formula, system, theory, remark, "energy change from the stoichiometric interface (relative to O2 and H2 at 0 K, uncorrected) [eV per OH added]"
shorted metal-ferroelectric-metal structure of Pca2_1 HfO2(111) with Ru(0001) as top and bottom electrodes, "6 cation planes thick, hcp Ru strained to fit the film, abrupt single-domain model, polarization counted from cubic fluorite, with 1/2 O added and 1/2 H added for each outermost cation at its top interface, polarized toward the top interface", PBEsol on r²SCAN+rVV10 geometries, not checked against measurements; includes any change in the interface's reconstruction, -3.09
shorted metal-ferroelectric-metal structure of Pca2_1 HfO2(001) with Mo(110) as top and bottom electrodes, "8 cation planes thick, bcc Mo strained to fit the film, abrupt single-domain model, polarization counted from cubic fluorite, with 1/2 O added and 1/2 H added for each outermost cation at its top interface, polarized toward the top interface", LDA on r²SCAN+rVV10 geometries, not checked against measurements; includes any change in the interface's reconstruction, -5.20